Computed values

orthorhombic Ag4ZnCuAl2 (Cmmm, orthorhombic) was studied in r2SCAN, where its compression modulus equals 116 GPa. tetragonal MoRu4Al3 (P4/mmm, tetragonal) was studied in PET-OMat-S (machine-learned potential), where its compression modulus equals 224 GPa. Within PET-OMat-S (machine-learned potential), monoclinic VTiCN (P2/m, monoclinic) is found to have a compression modulus of 279 GPa. Within GFN1-xTB (tight binding), orthorhombic Ga5BP6 (Pmm2, orthorhombic) is found to have a compression modulus of 77 GPa. Within PET-MAD-S 1.6 (machine-learned potential), Zn3Hg2Te5 (R3m) is found to have a compression modulus of 43 GPa. Sr2AlAu (Amm2) was studied in PET-OMat-S (machine-learned potential), where its compression modulus equals 32 GPa. trigonal MgRu2ZnGa2 (P-3m1, trigonal) was studied in PET-MAD-S 1.6 (machine-learned potential), where its compression modulus equals 139 GPa. Within rVV10, triclinic ZrAuBr6 (P-1, triclinic) is found to have a compression modulus of 25 GPa. Within PBEsol, Mg2AuCu (P4/mmm) is found to have a compression modulus of 86 GPa. Within PBEsol, PbFCl-type LaSeF is found to have a compression modulus of 91 GPa. SrCaNBr (P-3m1) was studied in PET-OMat-S (machine-learned potential), where its compression modulus equals 48 GPa. Within PET-MAD-S 1.6 (machine-learned potential), KRhO2 (Fd-3m) is found to have a compression modulus of 148 GPa. Within SG4, LiCuS (P-6m2) is found to have a compression modulus of 61 GPa. tetragonal Y4Fe4B3C (I4mm, tetragonal) was studied in PET-OMat-S (machine-learned potential) (remark: doubtful: it relaxed to a cell whose proportions differ from the given one's by over 8%), where its compression modulus equals 61 GPa. Within PET-MAD-S 1.6 (machine-learned potential), orthorhombic HfTiCN (Pmn21, orthorhombic) is found to have a compression modulus of 222 GPa. Within PBEsol, Na2LiSbS4 (P-42m) is found to have a compression modulus of 8 GPa.